{"compound": "In-Ga-O in the amorphous phase (In:Ga at. ratio 2:1)", "system": "Ga atom (neighbours O at 1.82, 1.82, 1.83 and 1.95 Å; nearest metal In at 3.08 Å), pristine, quenched model 2", "method": "LAK ΔSCF on r2SCAN geometries", "remark": "not checked against measurements; a learned potential made the glass", "core-level Ga 2p binding-energy shift (relative to its element's mean in the defect-free film) [eV]": -0.04}
{"compound": "amorphous Ga2O3", "system": "Ga atom (neighbours O at 1.85, 1.89, 1.95 and 2.02 Å; H at 1.64 Å; nearest metal Ga at 3.17 Å; 1.64 Å from the defect) at interstitial H (charge -1; as H on metal; nearest metals Ga at 1.6 Å, Ga at 1.7 Å, Ga at 2.5 Å, Ga at 2.6 Å and Ga at 3.2 Å)", "method": "HSE06 ΔSCF on r2SCAN geometries", "remark": "not checked against measurements; a learned potential made the glass; usually not the lowest form at this charge; without the cell's charged background, about 0.2 eV higher per unit of positive charge", "core-level Ga 2p binding-energy shift (relative to its element's mean in the defect-free film) [eV]": -0.29}